First-principles data

Mo(110) (clean surface), reaction C2F3O* → CF3* + CO* at a full inhibitor layer of CF3COOH (bound by CF3COOH → C2OF3* + O* + ½ H2; 3.9 per nm²), slab cell with a surface area of 1.54 nm² by r2SCAN+rVV10 => QTAIM charge of the reacting Mo atom at the transition state 0.71 e
W(110) (clean surface), reaction MoO2Cl2 → MoOCl2* + O* at a full inhibitor layer of butylphosphonic acid (bound by BuPO3H2 → PC4H10O3* + ½ H2; 5.4 per nm²), slab cell with a surface area of 1.48 nm² by r2SCAN+rVV10 (remark: other bonds change too; the inhibitors move aside, over an unknown barrier) => QTAIM charge of the reacting Mo atom at the transition state 1.45 e, QTAIM charge of the reacting O atom at the transition state -1.17 e